Simulation summary

r2SCAN meta-GGA predicts that an O atom (bonded to 2 Ga and 1 Zn; 3.49 Å from the defect) at an O vacancy (charge 0; the missing O was bonded to 1 In, 1 Ga and 2 Zn; nearest metals In at 1.7 Å, Ga at 1.7 Å, Zn at 2.4 Å, Zn at 2.8 Å and In at 3.6 Å) in InGaZnO4 with an amorphous structure (remark: not checked against measurements; a learned potential made the glass; with the core hole its sign may differ) has an O 1s binding energy shift in the initial-state approximation, relative to the O mean in the pristine film of -0.07 eV and an initial-state O 1s core-level binding energy shift relative to the same atom in the defect-free structure of -0.27 eV. PBE0-D3(BJ) gives the gas-phase reaction Al(CH3CH(CH2)CH3)2(iPr-amd) → Al(CH3CH(CH2)CH3)(iPr-amd)(CH3) + CH3CHCH2 (iPr-amd: N,N'-diisopropylacetamidinate) (remark: not checked against measurements) a reaction enthalpy at 298 K of 90.2 kJ/mol and a ΔS at 298 K and 1 bar of 199 J/(mol K). LAK ΔSCF on r2SCAN geometries gives an In atom (with a share of the trapped electrons; neighbours O at 2.04, 2.21, 2.39 and 2.39 Å; H at 1.89 Å; nearest metal Ga at 2.68 Å; 1.74 Å from the defect) at an O vacancy holding one H (charge -1; as H on metal; the missing O was bonded to 3 In and 1 Ga; nearest metals Ga at 1.6 Å, In at 1.7 Å, In at 2.3 Å, In at 2.5 Å and Ga at 3.7 Å) in a-InGaZnO (In:Ga:Zn = 3:2:1) (remark: not checked against measurements; a learned potential made the glass; it may ionize in a larger cell; metals trap two of the electrons, and in HSE06 such forms are almost never as stable as charge +1; without the cell's charged background, about 0.2 eV higher per unit of positive charge) a XPS chemical shift ΔE_b of the In 3d level relative to its mean in the defect-free film of -0.49 eV. B3LYP-D4/C-PCM predicts that the fourth transition state in the aqueous cleavage of the Si-N bond of Si(NH2)2F-NHSiH3 (a cluster model of silicon nitride) by HCl (3 further explicit waters, etchant at 1 mol/L, its parts already together, associative path; at this point: Si-Cl forms) has a Si–N distance to the leaving group of 2.002 Å, an imaginary-mode frequency ν_i (magnitude) of 89 cm⁻¹, a length of the partially formed Si-Cl bond of 2.771 Å and a forming bond–leaving group bond angle of 83 deg. BEEF-vdW on rescaled rev-vdW-DF2 geometries gives a single Cu-for-Rh substitution 2.3 Å under the mixed Al–Rh termination of RhAl(110) (remark: the same calculation in rev-vdW-DF2 missed its lab check on pure metals) a Cu-for-Rh substitution energy vs. solid copper and rhodium of 1.64 eV and an impurity segregation energy, E(this site) − E(same site type 4.3 Å deep) of -0.38 eV. CCSD(T)//ωB97X-D3(BJ) predicts that cleavage of the CrO–Br bond in gas-phase CrOBr (remark: not checked against measurements; some of this molecule's thresholds have a large triples correction) has a BDE at 0 K of 3.86 eV. r2SCAN+rVV10 predicts that (Na, B)-codoped w-ZnO with Na on 4.17% and B on 4.17% of cation sites (stress-free, one quasi-random Zn44Na2B2O48 cell) has an O effective coordination number of 3.5 and an average bond length l_av of O of 1.887 Å. a mean-field microkinetic model on RPBE//rev-vdW-DF2 (worse than guessing on published processes) gives thermal ALD of Ru on Ru(0001) from Ru(Me-amd)2(CO)2, then CH3CH2OH (doses: 10 Pa for 2 s then 100 Pa for 10 s, with 5 s purges, Me-amd: N,N'-dimethylacetamidinate) (remark: this model missed its lab check; the model has no sink for the precursor's carbon, so any that stays limits growth; no growth of Ru; that may be false, as this functional puts deposition too far uphill) a net per-cycle Ru growth at 100 °C of 0.00 atoms/nm², a net per-cycle Ru growth at 200 °C of 0.00 atoms/nm², a net per-cycle Ru growth at 300 °C of 0.00 atoms/nm² and a net per-cycle Ru growth at 400 °C of 0.00 atoms/nm². r2SCAN-D4//ωB97X-D3(BJ) gives dissociative electron capture by gaseous SnCl(OH)3 to give Sn(OH)3 + Cl⁻ (remark: not checked against measurements) a thermochemical threshold at 0 K of 0.07 eV. ωB97M-V/C-PCM//B3LYP-D4 with no outer waters and a literature proton hydration energy gives the loss of one H⁺ and 2 H2O from [ZrCl(OH)(H2O)6]²⁺ to give [ZrCl(OH)2(H2O)3]⁺ in aqueous solution (remark: the same calculation in ωB97M-V/SMD missed its lab check) a negative base-10 logarithm of the acid dissociation constant at 25 °C of -9.7. scalar-relativistic MP2 predicts that the F–Ni pair (neutral atoms, isolated) (lowest electronic state found, head-on collision, by centre-of-mass energy) (remark: not checked against measurements) has a distance of closest approach r_0 at E = 1 eV of 1.288 Å, a distance of closest approach r_0 at E = 3 eV of 1.246 Å, a distance of closest approach r_0 at E = 10 eV of 1.146 Å, a distance of closest approach r_0 at E = 30 eV of 0.989 Å, a distance of closest approach r_0 at E = 100 eV of 0.770 Å and a distance of closest approach r_0 at E = 300 eV of 0.572 Å. HSE06 hybrid DFT gives a vacancy on the titanium sublattice in anatase titanium dioxide (charge 0, spin 1, about C1 symmetry, nucleus: O with 2 Ti at 1.80 to 1.82 Å, 3.25 Å from the atom with the most spin) (remark: the state is in doubt) a N_p↑ − N_p↓ in the atom's PAW sphere of 0.011 electrons.